[PET-OMat-S (machine-learned potential)] cubic ordered BeSe₀.₇₅S₀.₂₅ (space group P4̄3m, no. 215), -3% biaxial strain in the (111) plane: lowest q = 0 optical phonon frequency ν_opt (minus sign if imaginary) = 139.3 cm-1